Computed values

At the PBE+D3 level, a neutral Ga vacancy in ordered Ga0.5Al1.5O3 (R3, no. 146) (40-site supercell, all Δμ = 0 relative to the elemental phases) (remark: doubtful: it includes the strain energy of another functional's geometry) shows a formation enthalpy of 8.85 eV.